DFT results

compound, space group, system, method, remark, result, experimental value
TlTeS, P1, (001) plane strained biaxially by +1.5%, DFT (PBEsol), doubtful, static dielectric constant 52, -
TaNb2Al9, Fmmm, -, r2SCAN meta-GGA, -, calculated band gap 0.0 eV, -
AgCu2I4, P-42m, (001) plane strained biaxially by -1.2%, r2SCAN meta-GGA, -, strain normal to the (001) plane 1.756 %, -
B1 lanthanum phosphide, -, -, DFT (PBEsol), -, bulk modulus 78 GPa, bulk modulus = 67 GPa
SrCa2Se3, P-3m1, -, r2SCAN meta-GGA, -, mean electron effective mass 0.40 m_e, -
Ga3PAsSb, P3m1, -, r2SCAN meta-GGA, -, density 5.068 g/cm³; mean distance to the nearest neighbour 2.439 Å; lattice constant a 4.068 Å; lattice constant c 9.987 Å; mean distance from the Ga site to its 4 nearest neighbours 2.495 Å, -
CaIn2Te4, Cccm, -, r2SCAN meta-GGA, without LO-TO splitting, highest zone-center phonon frequency 198 cm-1, -
Mg2AgGaTe4, I-42m, uniaxially strained by +4.5% along [001], PET-OMAD-S (machine-learned potential), -, volume 32 Å³/atom, -
Pb2Se3, R-3m, -, r2SCAN+rVV10, -, calculated band gap 0.0 eV, -
Ga4AlBN6, R3, uniaxially strained by -2% along [0001], HSE06 hybrid DFT, -, calculated band gap 4.2 eV, -
In4P3Sb, I-42m, -, r2SCAN meta-GGA, -, formation energy -0.3 eV/atom, -
Ir2ZnSi, P4/mmm, -, rev-vdW-DF2, doubtful, mean Fermi velocity 5.888 10⁵ m/s, -